Task: estimate the DFT-PBEsol result for half-Heusler BiCuMg(111) surface (F-43m, cubic).
Answer: surface energy γ 0.9 J m⁻²

Task: estimate the r2SCAN, averaged at 300 K, over all directions result for N2SiSr (P2_1/c, monoclinic).
Answer: average hole effective mass 1.23 m0